Simulation summary

Crystal & Case & Method & Remark & Quadrupole coupling C_Q of ⁷¹Ga [MHz] \\
\hline
InGaZnO$_4$ with an amorphous structure & Ga atom (bonded to 5 O; 3.75 Å from the defect) at an O vacancy (charge +2; the missing O was bonded to 1 In, 1 Ga and 1 Zn; nearest metals In at 1.7 Å, Zn at 2.1 Å, Zn at 3.0 Å, Ga at 3.1 Å and Ga at 3.4 Å) & LAK on r²SCAN geometries & such values missed their lab check; a learned potential made the glass; includes a lasting rearrangement of the glass & -25.1 \\